When an Au-for-Ga substitution in α-GaN (charge -1, spin 1/2, about C3v symmetry, nucleus: N with 3 Ga at 1.92 Å and 1 Au at 2.15 Å, 2.15 Å from the atom with the most spin) is calculated with PBEsol on HSE06 geometries, the isotropic hyperfine parameter A_iso of ¹⁴N is 25.7 MHz, the nitrogen-14 anisotropic hyperfine parameter (A∥ − a)/2 is 13.9 MHz, the ¹⁴N NQCC is 1.88 MHz and the spin density integrated over the atom's Voronoi cell is 0.286 electrons.
We ran HSE06 on As on Al's site in wurtzite AlN [P63mc] (net spin 1 μB at charge -1 and 0 μB at charge -2) (remark: one charge is never the lowest (negative U); such barriers missed their lab check, and real ones can be far lower) and found that its classical electron trapping barrier from configuration-coordinate potential energy curves, defect charge -1 before capture is 0.00 eV and its activation barrier for capture of an electron at charge -1, Marcus model is 0.01 eV.
When interstitial H near the orthorhombic HfO2(100)/amorphous SiO2 interface (1.8 Å from interface 1 in a-SiO2, bonded to 1 O for q = +1 and to 1 Si for q = -1) is calculated with HSE06 (remark: one site in one model; the H stays a proton, with its electrons on the stack's own atoms; this method missed its lab check), the Fermi contact coupling of 177Hf at the atom carrying the most spin, charge state 0 is 375.4 MHz.
We ran DD-PBE0 on HSE06 geometries on Zn on La's site in hexagonal La2O3 [P-3m1] (charge -2, spin 1/2, about Cs symmetry, nucleus: La with 7 O at 2.34 to 2.76 Å, 6.16 Å from the atom with the most spin) (remark: this charge is never the stable one; the isotropic part lacks core polarization) and found that its A_iso(¹³⁹La) is 30.7 MHz and its anisotropic ¹³⁹La hyperfine coupling constant b (A∥ = a + 2b) is 0.22 MHz.
We ran r2SCAN+rVV10 on one calcium atom on an unsupported 1T-TiS2 monolayer with two sulfur vacancies, one on each side, at the closest possible distance (remark: not checked against measurements; the empty opening is metastable; the highest hop lies on one face, not in the crossing; assumes that the spin changes freely) and found that its penetration barrier through the sheet from the landing site is 1.56 eV.
When an O atom (neighbours Ga at 1.85 Å (which has 4 O), Ga at 1.89 Å (4 O), Ga at 1.89 Å (4 O)) in a-InGaO (In:Ga = 1:5) (melt-quench model no. 4, without defects, 1 eV smearing, energy calibration from the experimental ZnO peak position) is calculated with LAK with a full core hole on r2SCAN geometries (remark: not checked against measurements; a learned potential made the glass), the O K-edge σ_abs at peak 1 of 3 is 1.44 Mb, the O K-edge XAS peak cross-section (peak 2 of 3) is 0.83 Mb and the absolute height of the 3rd of 3 oxygen K-edge absorption peaks is 0.43 Mb.
We ran PBEsol (partly with r2SCAN force constants) + T-matrix and Boltzmann transport on a N-for-O substitution in zincite (ZnO) (1 × 10^20 defects per cm^3, each with charge +1 and 2 unpaired electrons, no scattering by free carriers, mean over crystal directions) (remark: the same calculation in r2SCAN missed its lab check on dopants that give free carriers; leaves out scattering by the defect's spin or reorientation; from a small supercell, whose images affect the defect strongly; sensitive to a small gap between the defect's levels) and found that its lattice thermal conductivity at 300 K with defect scattering from the mass difference only is 46.4 W/m·K.
When W at an interstitial site in zeta-Nb2O5 is calculated with r2SCAN, the Bader charge of the W atom in charge state +2 is 2.24 e and the Bader charge of the W atom in charge state 0 is 1.81 e.